Simulation summary

| compound | symmetry | functional | result |
|---|---|---|---|
| Zn4SbAsI2 | I-42m | r2SCAN+rVV10 | density 5.20 g cm⁻³; energy relative to the most stable decomposition products 37 meV atom⁻¹; E_coh 2.22 eV per atom |
| BaAlON | No. 61 | r2SCAN+rVV10 | density 5.31 g cm⁻³; energy relative to the most stable decomposition products 110 meV atom⁻¹; E_coh 5.55 eV per atom |
| manganese scandium oxide Mn3ScO6 | No. 206 | r²SCAN | density 4.66 g cm⁻³; energy relative to the most stable decomposition products 28 meV atom⁻¹; E_coh 5.58 eV per atom |
| LiBeSc2Ti4N7 | No. 160 | r²SCAN | density 4.65 g cm⁻³; energy relative to the most stable decomposition products 70 meV atom⁻¹; E_coh 6.13 eV per atom; total density of states (TDOS) at E_F 0.29 per eV per atom |